First-principles data

compound  space group  method  formation energy [eV/atom]
ordered Hg₀.₂₅Zn₀.₇₅  Pm3̄m, cubic  r²SCAN  0.1
ordered W₁.₅Mo₁.₅S₁₀  Pm, monoclinic  vdW-DF-cx  -0.6
Be₅Si₂N₆  C2/c, monoclinic  r²SCAN  -1.3
SrPb₄Te₅  I4/mmm, tetragonal  r2SCAN+rVV10  -0.8
LaScO3  Imma  r²SCAN  -3.8
Pd2CuBe3  P4/mmm  r²SCAN  -0.4
Tl2SeO3  P-3  r2SCAN+rVV10  -0.9
Mg₂CdTe₃  Imm2, orthorhombic  r2SCAN+rVV10  -0.9
BaZrTeO₆  P312, trigonal  PBE0  -2.4
Hf₃CN  R3m, rhombohedral  r²SCAN  -1.3
RaBa2SrCe3ThAs8  C2/m  r2SCAN+rVV10  -1.5
CuZnTiO4  Imma  r²SCAN  -2.1